Computed values

A neutral Sn$_{Ge}$ center in ordered Sn$_{0.25}$Ge$_{0.125}$Si$_{0.625}$ [Amm2, orthorhombic] (32-atom cell, from the pure elements) was studied in DFT-LDA (remark: doubtful: it includes the strain energy of another functional's geometry), where its ΔE$_f$ equals 0.27 eV. Within r2SCAN meta-GGA, ZnSc$_2$GeO$_6$ [R3, rhombohedral] is found to have a heat of formation of -2.77 eV atom⁻¹. Within DFT (PBE), the (111) face of Cd [Fm$\bar{3}$m, cubic] (12.6 Å film) (remark: doubtful: it includes the strain energy of another functional's geometry) is found to have a surface energy of 0.19 J m⁻². As measured, Cd (phase not stated) has a mean surface energy of 0.67 J/m² (573 K). GaIn$_3$SbN$_3$ [Pm, monoclinic] was studied in r2SCAN meta-GGA, where its density of electronic states g(E) within roughly 0.4 eV on either side of the Fermi level equals 0.192 states/eV per atom.